The reaction O-H* + Ru(dmbd)(CO)3 → O-Ru(CO)3(dmbd·H)* (Ru(dmbd)(CO)3 = tricarbonyl(2,3-dimethylbutadiene)ruthenium) at a full inhibitor layer of trimethoxy(propyl)silane (bound by Si(nPr)(OMe)3 + H* → SiC5H13O2* + CH4O; 2.8 per nm²) on a-SiO2 (4.1 OH/nm²) (supercell area of 1.45 nm²) was studied in HSE06-D3(BJ)//r2SCAN+rVV10 (remark: not checked against measurements; from a constrained structure, not a true saddle; one patch of a glass that a learned potential made; the slab has a lower form), where its transition-state energy relative to the separated reactants equals 5.00 eV and its energy barrier with respect to the adsorbed state equals 5.61 eV.